Simulation summary

compound; space group; case; theory; remark; result
ordered In0.25Al0.75P0.5As0.5; Pm, #6; Si(P) (next to 3 Al and 1 In), (001) biaxial strain ε = +2.4% ({0001} in hexagonal indices), substitution fraction 1/8; DFT (r2SCAN); doubtful: the moment doesn't fit the electron count, so bands are partly filled on this k-mesh; "calculated largest energy gap near the Fermi level 1.293 eV; calculated energy of the lowest unoccupied state relative to the highest occupied state 0.000 eV"
GaAlNP; Pm, #6; C(N) (next to 3 Al and 1 Ga), 1 of 8 replaced; DFT (PBEsol); -; DOS near E_F (about ±0.4 eV) 0.100 states/eV per atom